In$_3$Sn (space group No. 139) by RPBE (remark: doubtful: it includes the strain energy of another functional's geometry) -> mixing enthalpy (reference states: In and Sn, both in space group I4/mmm) 3.238 meV per atom
InSn (space group No. 123) by DFT (r2SCAN) (remark: doubtful: the cell and its end members may not have kept one structure) -> mixing enthalpy (reference states: In and Sn, both in space group I4/mmm) 4.292 meV per atom